First-principles data

V_O defect in the interface region of a-ZrO2 on a-Al2O3, 0.6 Å into the amorphous ZrO2 from interface 1, total charge 0, reaction: the O vacancy + H2 → 2 H on its cations by RPBE (remark: one path at one site in one model; the H2 is bound to the site; an end point may not be fully relaxed; not checked against measurements) => energy of the final state with respect to the neutral site plus free H2 -0.11 eV